{"compound": "interstitial O in the subsurface of Si-terminated ZrSi₂(021)", "system": "axes c < a < b, 1.6 O atoms/nm², most stable site 2.58 to 5.16 Å deep", "method": "r²SCAN+rVV10 on rescaled rev-vdW-DF2 geometries", "remark": "the same calculation in rev-vdW-DF2 missed its lab check on pure metals", "O incorporation energy referenced to gaseous H₂O minus H₂ (negative means exothermic) [eV]": 0.73, "energy relative to adsorbed O [eV]": 2.24}
{"compound": "V_O + 2 F near the m-HfO₂(001)/a-SiO₂ interface", "system": "6.2 Å into the amorphous SiO2 from interface 1", "method": "r²SCAN", "remark": "one site in one model; includes a wider rearrangement of the stack; not checked against measurements", "binding energy (positive if bound) relative to 2 separate atoms of interstitial F 4.7 Å into the amorphous SiO2 (Fermi level at the VBM of monoclinic HfO2) [eV]": 7.03}
{"compound": "polar orthorhombic (Pca21) ZrO2 with Y on 3.12% of the cation sites, Gd on 3.12% of the cation sites and compensating vacancies on 1.56% of the O sites", "system": "stress-free, one quasi-random Zr30YGdO63 cell, lowest unconstrained path found for polarization reversal in 32 formula units", "method": "r²SCAN+rVV10", "remark": "4f levels left out", "V_TS per cation [Å³]": 34.30, "theoretical band gap E_g (at the transition state) [eV]": 4.00}
{"compound": "splitting of adsorbed SiH₂Br₂ into adsorbed SiHBr₂ and one hydrogen adatom on the silicon-terminated (210) face of HfSi (axis lengths b < c < a)", "method": "RPBE//rev-vdW-DF2", "remark": "not checked against measurements", "energy of reaction with all species adsorbed separately [eV]": -0.13}
{"compound": "SiH₃N(CH₃)₂* splitting into N(CH₃)₂* and SiH₃* on the (111) facet of C54-TiSi₂, Si-terminated, with 13.2 F per nm² preadsorbed", "system": "1.36 nm² cell", "method": "rev-vdW-DF2", "remark": "the layer has a lower arrangement that the search missed; the barrier may be too high, as the path starts above the reactants' lowest state; the surface itself rearranges; counts from the reactant's rearranged layer; the top may be too high, as its layer is in a higher form than the reactant's; the search may have missed a lower arrangement of the layer; may include a further rebuilding of the surface; the layer is metastable", "N-Si bond length in the transition state (breaking bond) [Å]": 2.16, "modulus of the imaginary harmonic frequency of the transition structure on a rigid slab [1/cm]": 159, "net Bader charge of the adsorbate at the transition state [e]": -0.18, "zero-point vibrational energy correction to the forward reaction barrier [eV]": -0.03}
{"compound": "zero-bias junction of FE Hf₀.₅Zr₀.₅O₂(001) (Pca2_1) with Ta-terminated TaN(111) on both sides", "system": "8 cation planes thick, ordered alloy, rock-salt TaN strained to fit the film, abrupt single-domain model, polarization counted from cubic fluorite, with 1/2 H added for each outermost cation at its top interface, at the bottom electrode", "method": "TASK on r²SCAN+rVV10 geometries", "remark": "the same calculation in r2SCAN+rVV10 missed its lab check; an electrode reconstructed; includes any change in the interface's bonding", "change in the interfacial barrier E_C − E_F on ferroelectric switching (P away from minus toward the electrode) [eV]": -0.88}
{"compound": "amorphous HfO₂/monolayer WS₂ stack", "system": "O atom (bonded to 3 Hf at 2.09 to 2.18 Å; 1.1 Å from the defect's centre; 1.9 Å into the amorphous HfO2 from the interface) at an O vacancy (charge +2; 1.1 Å into the amorphous HfO2 from the interface) in a stack", "method": "HSE06 ΔSCF on HSE06+D3(BJ) geometries", "remark": "atoms' shifts narrowly missed their lab check; one small model of the interface; atoms move off their sites; the defect has rebonded away from its first site", "defect-induced shift in the O 1s binding energy of the same atom [eV]": 1.14}
{"compound": "the reaction C6H6* → cyclo[CCHCHCHCHCH]* + H* on Ir(100)", "method": "optB88-vdW//rev-vdW-DF2", "remark": "the same calculation in rev-vdW-DF2 missed its lab check", "activation energy from the adsorbed reactant [eV]": 1.43, "transition-state energy relative to the gas-phase reactant [eV]": -1.48}
{"compound": "reaction Co(iPr-dad)2* → Co(CH3CH(CH3)NCHCNCH(CH3)CH3)(iPr-dad)* + H* on Co/Si-terminated CoSi(100) precovered with 2.6 CH3 per nm²", "system": "1.56 nm² cell, iPr-dad: 1,4-diisopropyl-1,4-diazabutadiene", "method": "harmonic transition-state theory on optB88-vdW//rev-vdW-DF2", "remark": "the same calculation in rev-vdW-DF2 missed its lab check on clean surfaces' barriers; the program warned about an electronic state; may be too fast, as any rise to the separated fragments isn't counted", "log10 k_fwd (s⁻¹) at 200 °C": 6.3, "log10 k_fwd (s⁻¹) at 300 °C": 7.5, "log10 k_fwd (s⁻¹) at 400 °C": 8.4}
{"compound": "interstitial H near the interface of SiO2 on Si(110)", "system": "4.4 Å into the amorphous SiO2 from interface 1, bonded to 1 O at charge +1, bonded to 1 Si at charge -1", "method": "r²SCAN", "remark": "one site in one model; one charge is only metastable; its depth differs with its charge; the same calculation in HSE06 missed its lab check", "ε(+1/0) − E_VBM, Si [eV]": 1.15}
{"compound": "hydroxylated m-HfO₂(-111) with 2.3 terminal and 2.3 bridging OH per nm²", "system": "reaction O-H* + ZnMe2 → O-ZnMe* + CH4 (first ligand exchange), 1.31 nm² cell", "method": "transition-state theory on rev-vdW-DF2//r²SCAN+rVV10", "remark": "r2SCAN+rVV10 missed its lab check on barriers; the reference surface relaxed to a lower form", "common logarithm of the reaction rate in s⁻¹ per open site under 1 Torr of reactant gas at 100 °C": 2.1, "common logarithm of the reaction rate in s⁻¹ per open site under 1 Torr of reactant gas at 200 °C": 1.8, "common logarithm of the reaction rate in s⁻¹ per open site under 1 Torr of reactant gas at 300 °C": 1.7, "common logarithm of the reaction rate in s⁻¹ per open site under 1 Torr of reactant gas at 400 °C": 1.6, "log10 surface reaction rate constant (s⁻¹, from the adsorbed state, 100 °C)": 3.5, "log10 surface reaction rate constant (s⁻¹, from the adsorbed state, 200 °C)": 5.7}
{"compound": "HZO (HfZrO₄)", "space_group": "Pc, No. 7", "system": "carbon-scandium pair (C_O–Sc_Hf), polar orthorhombic phase, Hf and Zr in alternate (001) planes, charge 0, spin 1/2, on the O site with 2 Hf and 1 Zr at a mean 2.11 Å, about C1 symmetry, nucleus: Zr with 6 O at 2.04 to 2.34 Å and 1 C at 2.36 Å, 2.36 Å from the atom with the most spin", "method": "r²SCAN on HSE06 geometries", "remark": "this charge is never the stable one", "⁹¹Zr nuclear quadrupole coupling constant (NQCC) [MHz]": -39.8, "net spin within the atom's Voronoi cell [electrons]": 0.068}